Simulation summary

La3Fe2Al3 (C2/m); r²SCAN; main component Vzz of the EFG tensor at Fe 7.89 ×10²¹ V/m²; electric field gradient asymmetry η at the iron nucleus 0.78
C8H20N2O2S (#15); r2SCAN+rVV10; V/N 8.3 Å^3/atom
La2AuGaSe5 (#36); r2SCAN with spin–orbit coupling; valence-band spin splitting 7 meV; spin-splitting coefficient αVB 0.35 eV Å; conduction-band spin splitting Δc 0.00 meV; conduction-band spin-splitting constant α 0.08 eV Å
SrCu2GaS4 (#121); r²SCAN; strontium 4d density of states at the Fermi energy per eV per strontium atom 0.033; copper 3d density of states at the Fermi energy per eV per copper atom 0.53; gallium 4s density of states at the Fermi energy per eV per gallium atom 0.005; gallium 4p density of states at the Fermi energy per eV per gallium atom 0.034; sulfur 3p density of states at the Fermi energy per eV per sulfur atom 0.30
LaHfSn3 (#194); r²SCAN; V/N 27.2 Å^3/atom
SrBePF (#129); r²SCAN; compression modulus 74 GPa
Cs3MnBr5 (#140); r2SCAN+U+rVV10; average Cs Bader charge 0.84 e; average Mn Bader charge 1.28 e; average Br Bader charge -0.76 e
Cs3PdH5 (P4/mbm); r²SCAN; energy above hull (E_hull) 0.0 meV atom⁻¹; atomisation energy per atom 2.31 eV per atom; ρ_calc 4.05 g/cc
TmRhIn (#189); r²SCAN (remark: 4f levels left out); calculated electronic band gap 0.00 eV
Na2AgAsSe4 (#82); r2SCAN+rVV10; 4d orbital population per Ag atom (occupied states) 9.8; band center ε_4d − E_VBM of occupied Ag states -3.68 eV; 4s orbital population per As atom (occupied states) 1.5; band center ε_4s − E_VBM of occupied As states -12.76 eV; 4p orbital population per As atom (occupied states) 2.9; 4p orbital population per Se atom (occupied states) 4.7
CaAgP (#216); r²SCAN; formation enthalpy -0.78 eV per atom
Ti2Rh6H (#225); r²SCAN; DOS(EF) 0.50 per eV per atom
Ag5In2F12 (#12); r²SCAN; rate of change of the band gap with pressure -95.2 meV/GPa; calculated slope of Eg versus the natural logarithm of volume 2.21 eV; calculated dE_g^dir/d ln V 1.89 eV; bulk modulus of elasticity 23.2 GPa
Pd8Zn (I4/mmm); r²SCAN; average Pd Bader charge -0.08 e; average Zn Bader charge 0.61 e
K3(SeO4)F (#140); r²SCAN; V/N 16.8 Å^3/atom
InZrS2 (R-3m); r2SCAN+rVV10; Bader volume averaged over In sites 31.9 Å³; Bader volume averaged over Zr sites 12.4 Å³; Bader volume averaged over S sites 26.4 Å³
MnPd2Cu (#123); r²SCAN; shear modulus μ 57.8 GPa; tensile modulus 154 GPa; Poisson's ratio (μ) 0.34; ρ_calc 9.82 g/cc; bulk modulus of elasticity 156 GPa; A^U 2.2
BaZn2In2 (#139); r²SCAN; plasma frequency ωp 5.32 eV; root-mean-square Fermi velocity 8.41 ×10⁵ m/s; ρ0 × λ 15.1 ×10⁻¹⁶ Ω m²; lowest Drude plasma frequency 5.08 eV; maximum Drude plasma frequency 5.43 eV; ρλ product along the best axis 14.1 ×10⁻¹⁶ Ω m²
Fe5Co3 (Immm); r²SCAN; Bader volume averaged over Fe sites 11.2 Å³; Bader volume averaged over Co sites 11.9 Å³
Ti3CrNi12 (#123); r²SCAN; plasma frequency ωp 2.40 eV; root-mean-square Fermi velocity 1.89 ×10⁵ m/s; ρ0 × λ 28.4 ×10⁻¹⁶ Ω m²; lowest Drude plasma frequency 1.99 eV; maximum Drude plasma frequency 2.58 eV; ρλ product along the best axis 21.9 ×10⁻¹⁶ Ω m²
Ca2CoScO6 (#14); r2SCAN+U shifted to the HSE06 gap; static index of refraction (electronic only) 2.75; electronic dielectric constant 7.55; optical constant n at 589 nm 3.87; birefringence in the long-wavelength limit 0.038; 589 nm birefringence 0.194; photon energy hν at the 1 per micron onset of direct absorption 1.87 eV
OsC3O3Cl2 (C2/m); r2SCAN+rVV10; electron effective mass 3.40 mₑ
Ni8IrS8 (#225); r²SCAN; nickel 3d density of states at the Fermi energy per eV per nickel atom 0.81; iridium 5d density of states at the Fermi energy per eV per iridium atom 0.39; sulfur 3p density of states at the Fermi energy per eV per sulfur atom 0.49
HoTiGe (#129); r²SCAN; CIE 1976 lightness 74; CIELAB a* 2; color parameter b* -5; chroma (C*ab) 5